Calculated properties

1. hydroxylated (-111) face of monoclinic-phase ZrO2 bearing 4.5 bridging OH groups per square nanometer, surface Zr atom (bonded to 6 O, and to As of the adsorbate; 1.6 Å below the adsorbate-free surface's top heavy atom) beside intact adsorbed AsH3, 0.75 nm⁻² coverage: HSE06 ΔSCF on r2SCAN+rVV10 geometries (remark: its lab check passed, but had no case like this; its calibration, in a metal, may not carry over; less sure for a transition metal in a compound) core-level Zr 3d5/2 binding energy (from the vacuum level of the adsorbate-free surface, calibrated to one measured line) 185.84 eV
2. low-cristobalite SiO2 (101) facet terminated by single silanols at 4.9/nm², Zr atom (in Cl2Zr; bonded to 2 Cl, and to 2 O of the surface) of the adsorbed product of the step O-H* + O-ZrCl3* → (O)2ZrCl2* + HCl (earlier: ZrCl4 binds at O-H and loses Cl as HCl), 0.61 nm⁻² coverage: HSE06 ΔSCF on r2SCAN+rVV10 geometries (remark: its lab check passed, but had no case like this; its calibration, in a metal, may not carry over; the product may have lower forms; less sure for a transition metal in a compound) core-level Zr 3d5/2 binding energy (from the vacuum level of the adsorbate-free surface, calibrated to one measured line) 188.57 eV